r²SCAN+rVV10 run on tetragonal Th2COCl2 [P-4m2, #115] finished: crystallographic density Dx = 7.96 g/cm3, energy relative to competing phases = -49 meV/atom, cohesive energy Ec = 6.75 eV atom⁻¹